DFT results

crystal & symmetry & case & functional & remark & electron affinity [eV] & measured \\
\hline
BaSi2-type BaGe$_{2}$ & - & (001)-oriented surface, top layer Ba, then 2 Ge, from the bulk band edges & DFT-r2SCAN & - & 2.13 & - \\
chalcostibite CuSbS$_{2}$ & - & (001)-oriented surface, top layer CuS, then S, from the bulk band edges & DFT-HSE06 & - & 4.12 & CuSbS2 (Pnma): electron affinity 3.43 eV (XPS) \\
tetragonal MgBeSi$_{2}$P$_{4}$ & I$\bar{4}$, tetragonal & (110)-oriented surface, top layer P, then BeSi, from the bulk band edges & DFT-r2SCAN & - & 4.49 & - \\
tetragonal cesium nickel fluoride Cs$_{3}$NiF$_{7}$ & P4/mbm, tetragonal & (210)-oriented surface, top layer 2 F, then Cs, F, Cs, Ni (out of CsNiF), F and F, from the bulk band edges & DFT-HSE06 & - & 4.31 & - \\
monoclinic BaGeSiS$_{4}$ & P2$_{1}$/m, monoclinic & (10$\bar{1}$)-oriented surface, top layer S, then Ba, from the bulk band edges & r2SCAN+rVV10 & - & 2.26 & - \\
monoclinic Cs$_{3}$NpO$_{2}$Cl$_{4}$ & C2/c, monoclinic & (100)-oriented surface, top layer a half-occupied layer of Cs, then Cl, from the bulk band edges & DFT-HSE06 & - & 1.11 & - \\
rhombohedral yttrium scandium nitride YScN$_{2}$ & R$\bar{3}$m, rhombohedral & (10$\bar{1}$7)-oriented surface, top layer a half-occupied layer of Y, then N, from the bulk band edges & DFT-HSE06 & - & 2.05 & - \\
hexagonal Er(OH)$_{3}$ & P6$_{3}$/m, hexagonal & (10$\bar{1}$1)-oriented surface, top layer a half-occupied layer of H, then O, a half-occupied layer of H and O, from the bulk band edges & DFT-HSE06 & 4f levels left out & 0.52 & - \\
monoclinic Si$_{2}$SeS$_{3}$ & Cm, monoclinic & (40$\bar{1}$)-oriented surface, top layer S, then Se, from the bulk band edges & DFT-HSE06 & - & 3.14 & - \\
cubic magnesium cadmium telluride MgCd$_{7}$Te$_{8}$ & F$\bar{4}$3m, cubic & (100)-oriented surface, top layer a half-occupied layer of Cd, then 4 Te, from the bulk band edges & r2SCAN+rVV10 & - & 4.05 & - \\
CaPd3Ti4O12 & Im-3 & (310) surface, ending in O over 2 Ti (out of Pd2Ti2) and O, from the bulk band edges & DFT-HSE06 & - & 3.87 & - \\
orthorhombic ZnGaON & Pmc2$_{1}$, orthorhombic & (010)-oriented surface, top layer O, then Ga, from the bulk band edges & DFT-HSE06 & - & 3.78 & - \\
monoclinic NaLaNiWO$_{6}$ & P2$_{1}$/m, monoclinic & (100)-oriented surface, top layer 2 O, then O and LaNiW, from the bulk band edges & r2SCAN+U & - & 3.04 & - \\
monoclinic strontium indium tungsten oxide Sr$_{2}$InWO$_{6}$ & P2$_{1}$/c, monoclinic & (011)-oriented surface, top layer a half-occupied layer of In, then O, from the bulk band edges & r2SCAN+U & - & 2.07 & - \\
TmN & Fm-3m & (210) surface, ending in TmN over TmN, from the bulk band edges & DFT-HSE06 & 4f levels left out & 2.82 & - \\
hexagonal barium titanium oxide BaTiO$_{3}$ & P6$_{3}$/mmc, hexagonal & (10$\bar{1}$1)-oriented surface, top layer BaO$_{2}$ (out of BaO$_{3}$), then Ba, from the bulk band edges & DFT-HSE06 & - & 1.85 & BaTiO3 (phase not stated): electron affinity 3.82 eV (conduction band minimum relative to vacuum) \\
DyPS4(101) & I4_1/acd, no. 142 & 3 S termination above Dy2S2, from the bulk band edges & DFT-HSE06 & 4f levels left out & 3.45 & - \\
hexagonal magnesium rhenium hydride Mg$_{3}$ReH$_{7}$ & P6$_{3}$/mmc, hexagonal & (21$\bar{3}$0)-oriented surface, top layer a half-occupied layer of H, then 2 H (out of Mg$_{2}$H$_{3}$), Mg$_{2}$H (out of Mg$_{2}$H$_{3}$), a half-occupied layer of H and Mg$_{2}$Re$_{2}$, from the bulk band edges & DFT-HSE06 & - & 1.68 & - \\
BaNi3V2O8(OH)2 & R-3m & (01-15) surface, ending in half a plane of Ni over 2 O and O, from the bulk band edges & DFT-HSE06 & - & 2.76 & - \\
maricite-type AgMgVO$_{4}$ & - & (101)-oriented surface, top layer O (out of Ag$_{2}$VO), then 2 O, Ag$_{2}$V (out of Ag$_{2}$VO) and V, from the bulk band edges & DFT-r2SCAN & - & 4.62 & - \\
orthorhombic lanthanum zirconium oxide La$_{2}$Zr$_{2}$O$_{7}$ & Cmc2$_{1}$, orthorhombic & (100)-oriented surface, top layer La$_{2}$Zr$_{2}$O$_{7}$, then La$_{2}$Zr$_{2}$O$_{7}$, from the bulk band edges & DFT-HSE06 & - & 0.73 & - \\
orthorhombic V$_{2}$SiO$_{4}$ & Pnma, orthorhombic & (100)-oriented surface, top layer V, then 2 O, from the bulk band edges & r2SCAN+U & - & 0.98 & - \\
orthorhombic-I HfO$_{2}$ & - & (001)-oriented surface, top layer O, then O and Hf, from the bulk band edges & DFT-r2SCAN & - & 3.53 & HfO2 (phase not stated): electron affinity 2.5 eV \\
trigonal SrCrTeO$_{6}$ & P312, trigonal & (0001)-oriented surface, top layer a half-occupied layer of Sr, then 3 O, from the bulk band edges & DFT-r2SCAN & - & 2.73 & - \\